| Compound | Functional | Remark | Closest W separation at the energetically most favourable adsorption site [Å] | Vertical adatom height in the most favourable adsorption site, referenced to the clean surface's outermost atom [Å] | Bader charge q in the most favorable site [e] | Absolute value of the Hirshfeld-projected spin moment on the adatom, most stable site [Bohr magnetons] |
|---|---|---|---|---|---|---|
| single Cu adatom on the W(110) surface alloy with 25 at.% Ge in the outermost layer | r2SCAN+rVV10 | the added element's arrangement is assumed | 2.57 | 1.65 | -0.22 | 0.00 |